{"formula": "Al₂Ca₃Pd₄", "sg": "C2/m", "xc": "DFT-r2SCAN", "Ca 3d PDOS at EF (states/eV/Ca atom)": 0.30, "Pd 4d PDOS at EF (states/eV/Pd atom)": 0.17, "Al 3p PDOS at EF (states/eV/Al atom)": 0.71}
{"formula": "PdPtTe₄", "sg": "P2/m", "xc": "r2SCAN+rVV10", "Pd 4d PDOS at EF (states/eV/Pd atom)": 0.39, "Pt 5d PDOS at EF (states/eV/Pt atom)": 0.28, "Te 5s PDOS at EF (states/eV/Te atom)": 0.036, "Te 5p PDOS at EF (states/eV/Te atom)": 0.45}
{"formula": "Ag₂AlGa₈", "sg": "C2/m", "xc": "DFT-r2SCAN", "Ag 4d PDOS at EF (states/eV/Ag atom)": 0.057, "Ga 4s PDOS at EF (states/eV/Ga atom)": 0.080, "Ga 4p PDOS at EF (states/eV/Ga atom)": 0.27, "Al 3p PDOS at EF (states/eV/Al atom)": 0.19}
{"formula": "Mg₂NiZr", "sg": "P4mm", "xc": "DFT-r2SCAN", "Zr 4d PDOS at EF (states/eV/Zr atom)": 1.12, "Ni 3d PDOS at EF (states/eV/Ni atom)": 0.59}